## Ni-Ag-Cu compound NiAgCu2 in P2/m, +2% biaxial strain in (100), no Poisson relaxation
GGA-PBEsol results
calculated Eg: 0.00 eV

## YLu2TaO7 (yttrium lutetium tantalum oxide) in Cmcm, at the lattice parameters of LaLu2TaO7
HSE results
calculated Eg: 5.00 eV